Calculated properties

Calculations on Ba2TeSe2 [I4/mmm, tetragonal] with LDA yield a lowest photon energy hν with α ≥ 10 μm⁻¹ of 2.064 eV, a reflectance (589 nm) of 33.67 %, an index of refraction n for 589 nm light of 3.690, an extinction coefficient k at 589 nm of 0.505, an index of refraction n for 193 nm light of 1.487 and an extinction coefficient k at 193 nm of 1.718. With HSE06, we obtain for columbite-type SnO2 (ε_[001] = +2.4%, uniaxial) a lowest photon energy hν with α ≥ 10 μm⁻¹ of 5.030 eV, a reflectance (589 nm) of 9.929 %, an index of refraction n for 589 nm light of 1.920, an extinction coefficient k at 589 nm of 0.000, an index of refraction n for 193 nm light of 2.153 and an extinction coefficient k at 193 nm of 0.325. When unstrained SnO2 (rutile, P42/mnm) is measured, the refractive index is 2 (approximate). With RS-DDH, we obtain for PbS [Cmcm, orthorhombic] (at 2 gigapascals) a lowest photon energy hν with α ≥ 10 μm⁻¹ of 2.064 eV, a reflectance (589 nm) of 42.59 %, an index of refraction n for 589 nm light of 4.691, an index of refraction n for 193 nm light of 1.236 and an extinction coefficient k at 193 nm of 2.078. As measured, PbS (Fm-3m) at ambient pressure has a refractive index of 4.29 (at 619.9 nm). With evGW0@r²SCAN, we obtain for Ag2HgSiS4 [Pmn21] a lowest photon energy hν with α ≥ 10 μm⁻¹ of 3.065 eV, a reflectance (589 nm) of 21.49 %, an index of refraction n for 589 nm light of 2.727, an extinction coefficient k at 589 nm of 0.060, an index of refraction n for 193 nm light of 2.407 and an extinction coefficient k at 193 nm of 1.450. With HSE03, we obtain for SnCdSSe [P2/m, monoclinic] a lowest photon energy hν with α ≥ 10 μm⁻¹ of 1.661 eV, a reflectance (589 nm) of 48.80 %, an index of refraction n for 589 nm light of 4.752, an index of refraction n for 193 nm light of 1.090 and an extinction coefficient k at 193 nm of 1.871. Calculations on Kr [P6_3/mmc, hexagonal] with MVS yield a lowest photon energy hν with α ≥ 10 μm⁻¹ of 9.623 eV, a reflectance (589 nm) of 2.136 %, an index of refraction n for 589 nm light of 1.342, an extinction coefficient k at 589 nm of 0.000, an index of refraction n for 193 nm light of 1.412 and an extinction coefficient k at 193 nm of 0.000. When Kr (solid, Fm-3m) is measured, the refractive index is 1.367 (at 589 nm, 67 K). With r2SCAN, we obtain for AlBiSe [Pnma, orthorhombic] a lowest photon energy hν with α ≥ 10 μm⁻¹ of 2.303 eV, a reflectance (589 nm) of 33.55 %, an index of refraction n for 193 nm light of 1.337 and an extinction coefficient k at 193 nm of 2.035. Calculations on Hg4Se3S [Pm] with MVS yield a lowest photon energy hν with α ≥ 10 μm⁻¹ of 3.045 eV, an index of refraction n for 589 nm light of 2.938, an extinction coefficient k at 589 nm of 0.032, an index of refraction n for 193 nm light of 1.536 and an extinction coefficient k at 193 nm of 1.975.